Calculated properties

RhCo4Ga5 [P4/mmm], +1% uniaxial strain along [001]
functional: SevenNet-l3i5 (machine-learned potential)
ΔE vs. the undeformed cell: 0.290 meV per atom
uniaxial stress (tension positive): 0.737 GPa

TaMo2B2 [P4/mbm], +1.6% isotropic strain within the (001) plane
functional: r2SCAN meta-GGA
remark: doubtful
ΔE vs. the undeformed cell: 11.51 meV per atom

ordered Hf0.25Zr0.75S0.75Se1.25 [Cm], [010], [100] shear strain component = +4.5%
functional: rev-vdW-DF2
ΔE vs. the undeformed cell: 1.847 meV per atom
shearing stress: 0.543 GPa

ordered Zn0.5Hg0.5S0.25Se0.75 [P3m1], biaxially strained by +2.4% in the (0001) plane, cell otherwise fixed
functional: GAM
ΔE vs. the undeformed cell: 7.975 meV per atom
⟨σ∥⟩ (tension positive): 1.995 GPa

Cs3RhF6 [C2/m], -2% uniaxial strain along [010]
functional: SevenNet-0 (machine-learned potential)
ΔE vs. the undeformed cell: 0.537 meV per atom
uniaxial stress (tension positive): -0.395 GPa

RuZrNbN2 [R3m], ε = -3% along [0001], all other strain components zero
functional: MACE-MPA-0 (machine-learned potential)
ΔE vs. the undeformed cell: 13.51 meV per atom
uniaxial stress (tension positive): -11.81 GPa

Ti3Au5 [P4/mmm], [001], [100] shear strain component = +2.25%
functional: PET-OMat-S (machine-learned potential)
ΔE vs. the undeformed cell: 1.686 meV per atom
shearing stress: 1.394 GPa

Lu3PdNi2 [P4/mmm], +1% isotropic strain within the (100) plane
functional: MACE-MPA-0 (machine-learned potential)
ΔE vs. the undeformed cell: 1.938 meV per atom
⟨σ∥⟩ (tension positive): 1.637 GPa

zinc blende cadmium telluride, [001], [110] shear strain component = +1.5%
functional: Stillinger-Weber (force field)
ΔE vs. the undeformed cell: 0.429 meV per atom
shearing stress: 0.266 GPa

ordered Si0.5Ge0.3Sn0.2 [Cm], uniaxial [001] strain of +0.75%
functional: DFT (PBEsol)
ΔE vs. the undeformed cell: 0.519 meV per atom
uniaxial stress (tension positive): 1.020 GPa

Cs2PdF3Br [Amm2], -2.25% isotropic strain within the (001) plane
functional: r2SCAN meta-GGA
ΔE vs. the undeformed cell: 3.506 meV per atom
⟨σ∥⟩ (tension positive): -0.885 GPa

ordered In0.75Ga0.25P0.25As0.75 [Cm], -1% isotropic strain within the (001) plane
functional: DFT (PBEsol)
ΔE vs. the undeformed cell: 1.846 meV per atom
⟨σ∥⟩ (tension positive): -1.041 GPa

Ca2LaInS4 [P2/m], biaxially strained by +2.4% in the (001) plane, cell otherwise fixed
functional: r2SCAN meta-GGA
ΔE vs. the undeformed cell: 10.40 meV per atom
⟨σ∥⟩ (tension positive): 2.686 GPa

CoPtPdNi5 [P4/mmm], uniaxial [110] strain of -1%
functional: EAM (force field)
ΔE vs. the undeformed cell: 0.582 meV per atom
uniaxial stress (tension positive): -1.607 GPa

In3PAs2 [Imm2], +1.6% isotropic strain within the (001) plane
functional: r2SCAN meta-GGA
ΔE vs. the undeformed cell: 3.516 meV per atom
⟨σ∥⟩ (tension positive): 1.272 GPa

La6GdSe8 [Fm-3m], -3.6% isotropic strain within the (001) plane
functional: PET-OMat-S (machine-learned potential)
ΔE vs. the undeformed cell: 41.62 meV per atom
⟨σ∥⟩ (tension positive): -6.831 GPa